DFT results

B3LYP-D4/C-PCM predicts that the second transition state for cleavage of the Ge–Si bond in the SiGe cluster model Ge(GeH3)2(OH)-SiH3 by HF2⁻ in water (3 further explicit waters, etchant at 1 mol/L, direct path with no adduct; at this point: H transfer) has a d(Ge–Si) for the bond to the leaving group of 4.008 angstrom and an imaginary-mode frequency ν_i (magnitude) of 362 1/cm.
B3LYP-D4/C-PCM predicts that the second transition state in the aqueous oxidation of the Ge-Si bond of Ge(SiH3)(OH)2-SiH3 (a cluster model of SiGe) by H2SO5 (3 further explicit waters, etchant at 1 mol/L, its parts already together, multistep oxidation; at this point: Si-O forms, Ge-Si breaks, O-O breaks and H transfer) has a d(Ge–Si) for the bond to the leaving group of 2.502 angstrom and an imaginary-mode frequency ν_i (magnitude) of 475 1/cm.
B3LYP-D4/C-PCM predicts that the second transition state in the aqueous cleavage of the Ge-Si bond of Ge(OSiH3)2(SiH3)-SiH3 (a cluster model of SiGe under its native oxide) by F⁻ (3 further explicit waters, etchant at 1 mol/L, associative path; at this point: Ge-O forms and Ge-Si breaks) has a d(Ge–Si) for the bond to the leaving group of 3.324 angstrom, an imaginary-mode frequency ν_i (magnitude) of 73 1/cm, an interatomic distance r(Ge-O) for the developing bond of 2.998 angstrom and an attack angle relative to the bond to the leaving group of 103 deg.
B3LYP-D4/C-PCM gives the first intermediate in the aqueous cleavage of the Ge-Si bond of GeH(SiH3)F-SiH3 (a cluster model of SiGe) by HF2⁻ (3 further explicit waters, etchant at 1 mol/L, associative path; at this point: adduct) a d(Ge–Si) for the bond to the leaving group of 2.388 angstrom.
B3LYP-D4/C-PCM gives the 3rd TS for Ge-Si cleavage with HF2⁻(aq) as the etching species and the Ge(SiH3)(OH)2-SiH3 cluster standing in for SiGe (1 further explicit water, etchant at 1 mol/L, associative path; at this point: 3 H transfers) a d(Ge–Si) for the bond to the leaving group of 4.083 angstrom and an imaginary-mode frequency ν_i (magnitude) of 1071 1/cm.
B3LYP-D4/C-PCM predicts that the intermediate in the aqueous cleavage of the Ge-Si bond of Ge(OSiH3)(SiH3)2-SiH3 (a cluster model of SiGe under its native oxide) by HF2⁻ (3 further explicit waters, etchant at 1 mol/L, associative path; at this point: adduct) has a d(Ge–Si) for the bond to the leaving group of 2.384 angstrom, a new Ge–F bond length of 2.355 angstrom and an angle subtended at the central atom by the added group and the leaving group of 78 deg.
B3LYP-D4/C-PCM predicts that aqueous Ge(OSiH3)2(SiH3)-SiH3 (before any attack on the bond shown by the dash) has a d(Ge–Si) for the bond to the leaving group of 2.408 angstrom.
B3LYP-D4/C-PCM predicts that TS2 (Ge–Si hydrolysis assisted by H3PO4, SiGe model cluster Ge(SiH3)(OH)2-SiH3, aqueous phase) (3 further explicit waters, etchant at 1 mol/L, direct path with no adduct; at this point: H transfer) has a d(Ge–Si) for the bond to the leaving group of 6.388 angstrom and an imaginary-mode frequency ν_i (magnitude) of 107 1/cm.
B3LYP-D4/C-PCM predicts that the second reaction intermediate of Ge-Si bond breaking in the wet etching of SiGe by aqueous HF2⁻ (cluster model Ge(SiH3)F2-SiH3) (3 further explicit waters, etchant at 1 mol/L, associative path; at this point: adduct) has a d(Ge–Si) for the bond to the leaving group of 2.395 angstrom.
B3LYP-D4/C-PCM predicts that the first transition state in the aqueous cleavage of the Ge-Si bond of Ge(OH)2F-SiH3 (a cluster model of SiGe) by water (3 further explicit waters, in pure water, associative path; at this point: Ge-O forms and 2 H transfers) has a d(Ge–Si) for the bond to the leaving group of 2.393 angstrom, an imaginary-mode frequency ν_i (magnitude) of 505 1/cm, an interatomic distance r(Ge-O) for the developing bond of 1.962 angstrom and an attack angle relative to the bond to the leaving group of 98 deg.
B3LYP-D4/C-PCM gives aqueous-phase Ge(SiH3)(OH)2-SiH3 (pre-attack state, target bond denoted by the dash) a d(Ge–Si) for the bond to the leaving group of 2.409 angstrom.
B3LYP-D4/C-PCM predicts that the intermediate in the aqueous oxidation of the Ge-Si bond of GeH2(SiH3)-SiH3 (a cluster model of SiGe) by HO2⁻ (3 further explicit waters, etchant at 1 mol/L, multistep oxidation; at this point: with the bond whole) has a d(Ge–Si) for the bond to the leaving group of 2.595 angstrom.
B3LYP-D4/C-PCM predicts that the first transition state in the aqueous oxidation of the Ge-Si bond of Ge(SiH3)(OH)2-SiH3 (a cluster model of SiGe) by HOCl (3 further explicit waters, etchant at 1 mol/L, multistep oxidation; at this point: Si-O forms and 2 H transfers) has a d(Ge–Si) for the bond to the leaving group of 2.393 angstrom and an imaginary-mode frequency ν_i (magnitude) of 578 1/cm.
B3LYP-D4/C-PCM gives the first intermediate in the aqueous cleavage of the Ge-Si bond of Ge(OH)3-SiH3 (a cluster model of SiGe) by F⁻ (3 further explicit waters, etchant at 1 mol/L, associative path; at this point: adduct) a d(Ge–Si) for the bond to the leaving group of 2.392 angstrom, a new Ge–F bond length of 1.985 angstrom and an angle subtended at the central atom by the added group and the leaving group of 86 deg.
B3LYP-D4/C-PCM gives the second reaction intermediate of Ge-Si bond breaking in the wet etching of SiGe by aqueous OH⁻ (cluster model GeH(SiH3)F-SiH3) (3 further explicit waters, etchant at 1 mol/L, associative path; at this point: with the bond broken and a new group on the center) a d(Ge–Si) for the bond to the leaving group of 4.925 angstrom.
B3LYP-D4/C-PCM predicts that the second transition state in the aqueous oxidation of the Ge-Si bond of GeH2(SiH3)-SiH3 (a cluster model of SiGe) by HO2⁻ (2 further explicit waters, etchant at 1 mol/L, multistep oxidation; at this point: Ge-O forms, Ge-Si breaks and O-O breaks) has a d(Ge–Si) for the bond to the leaving group of 2.587 angstrom, an imaginary-mode frequency ν_i (magnitude) of 351 1/cm, an interatomic distance r(Ge-O) for the developing bond of 2.680 angstrom and an attack angle relative to the bond to the leaving group of 39 deg.
B3LYP-D4/C-PCM predicts that the transition state in the aqueous cleavage of the Ge-Si bond of Ge(GeH3)(SiH3)(OH)-SiH3 (a cluster model of SiGe) by HF (3 further explicit waters, etchant at 1 mol/L, direct path with no adduct; at this point: Ge-F forms, Ge-Si breaks and 2 H transfers) has a d(Ge–Si) for the bond to the leaving group of 3.633 angstrom, an imaginary-mode frequency ν_i (magnitude) of 682 1/cm, an interatomic distance r(Ge-F) for the developing bond of 1.845 angstrom and an attack angle relative to the bond to the leaving group of 173 deg.
B3LYP-D4/C-PCM predicts that the second transition state in the aqueous cleavage of the Ge-Si bond of Ge(SiH3)(OH)2-SiH3 (a cluster model of SiGe) by water (helped by ethylenediamine) (3 further explicit waters, etchant at 1 mol/L, associative path; at this point: Ge-Si breaks) has a d(Ge–Si) for the bond to the leaving group of 3.332 angstrom and an imaginary-mode frequency ν_i (magnitude) of 50 1/cm.
B3LYP-D4/C-PCM gives the second transition state in the aqueous cleavage of the Ge-Si bond of GeH2(SiH3)-SiH3 (a cluster model of SiGe) by OH⁻ with N(CH3)4⁺ (3 further explicit waters, etchant at 1 mol/L, its parts already together, direct path with no adduct; at this point: H transfer) a d(Ge–Si) for the bond to the leaving group of 4.157 angstrom and an imaginary-mode frequency ν_i (magnitude) of 1215 1/cm.
B3LYP-D4/C-PCM gives the second transition state for cleavage of the Ge–Si bond in the SiGe cluster model Ge(SiH3)2(OH)-SiH3 by OH⁻ in water (3 further explicit waters, etchant at 1 mol/L, direct path with no adduct; at this point: H transfer) a d(Ge–Si) for the bond to the leaving group of 4.097 angstrom and an imaginary-mode frequency ν_i (magnitude) of 1180 1/cm.
B3LYP-D4/C-PCM predicts that the transition state in the aqueous oxidation of the Ge-Si bond of GeH2(SiH3)-SiH3 (a cluster model of SiGe) by H2O2 with HCl (3 further explicit waters, etchant at 1 mol/L, its parts already together, one-step oxidation; at this point: Ge-O forms, Si-O forms, Ge-Si breaks, O-O breaks and H transfer) has a d(Ge–Si) for the bond to the leaving group of 2.518 angstrom, an imaginary-mode frequency ν_i (magnitude) of 624 1/cm, an interatomic distance r(Ge-O) for the developing bond of 2.667 angstrom and an attack angle relative to the bond to the leaving group of 49 deg.
B3LYP-D4/C-PCM gives the transition state in the aqueous cleavage of the Ge-Si bond of GeH3-SiH3 (a cluster model of SiGe) by HF2⁻ (3 further explicit waters, etchant at 1 mol/L, direct path with no adduct; at this point: Ge-F forms, Ge-Si breaks and H transfer) a d(Ge–Si) for the bond to the leaving group of 3.120 angstrom, an imaginary-mode frequency ν_i (magnitude) of 74 1/cm, an interatomic distance r(Ge-F) for the developing bond of 1.885 angstrom and an attack angle relative to the bond to the leaving group of 165 deg.
B3LYP-D4/C-PCM gives the second intermediate in the aqueous oxidation of the Ge-Si bond of GeH(SiH3)(OH)-SiH3 (a cluster model of SiGe) by H2O2 (3 further explicit waters, etchant at 1 mol/L, multistep oxidation; at this point: with the bond broken and nothing in its place) a d(Ge–Si) for the bond to the leaving group of 4.395 angstrom.
B3LYP-D4/C-PCM predicts that TS1 for Ge-Si cleavage of GeH2(SiH3)-SiH3 (SiGe cluster model) by aqueous F⁻ (3 further explicit waters, etchant at 1 mol/L, direct path with no adduct; at this point: Ge-F forms, Ge-O forms and Ge-Si breaks) has a d(Ge–Si) for the bond to the leaving group of 3.986 angstrom and an imaginary-mode frequency ν_i (magnitude) of 66 1/cm.